DFT results

GdRb<sub>3</sub>Sb<sub>2</sub>O<sub>6</sub> [P-3m1, No. 164]
functional: r²SCAN
theoretical minimum direct band gap: 3.39 eV
theoretical E<sub>g</sub> (with SOC): 3.08 eV

Au<sub>3</sub>K<sub>2</sub>RbP<sub>2</sub> [R-3m, No. 166]
functional: r2SCAN+rVV10 shifted to the HSE06 gap
long-wavelength refractive index: 2.86
high-frequency dielectric constant: 8.18
refractive index at a wavelength of 589 nm: 3.77
birefringence Δn at long wavelengths: 0.371
Δn(589 nm): 1.157
photon energy hν at the 1 per micron onset of direct absorption: 1.69 eV

RaSrGa4O8 [Imm2]
functional: r²SCAN
mean atoms-in-molecules (AIM) basin volume for Ra: 28.8 Å3
mean atoms-in-molecules (AIM) basin volume for Sr: 16.8 Å3
mean atoms-in-molecules (AIM) basin volume for Ga: 8.9 Å3
mean atoms-in-molecules (AIM) basin volume for O: 16.0 Å3

PtSbP [P213]
functional: r²SCAN
conduction-band density-of-states effective mass: 0.63 m_0
electron effective density of states (Nc) at 300 K: 1.3e+19 per cm³
energy of the next conduction band above the lowest one: 0.00 eV
hole mass: 0.22 m_0
valence-band density-of-states effective mass: 1.2 m_0
effective valence band density of states (300 K): 3.5e+19 per cm³